First-principles data

* La₃Po₄ in I4̄3d, no. 220: r2SCAN meta-GGA calculated energy gap 0.0 eV
* CaSiF₆ (calcium hexafluorosilicate) in R3̄, no. 148: HSE06 hybrid DFT calculated smallest direct gap 10.52 eV
* CdGeN2 in Pna21: DD-r2SCANH with spin-orbit coupling calculated energy gap 2.6 eV
* barium silver sulfide BaAg₂S₂ in P3̄m1, no. 164: r2SCAN+rVV10 hole effective mass in the heaviest direction 1.27 m_e, energy separation between the highest and second-highest valence bands at the VBM k-point 0.00 eV, minimum interband spacing to the next-higher band over near-edge electron states 1.64 eV, minimum VB1–VB2 splitting over states near the VBM 0.00 eV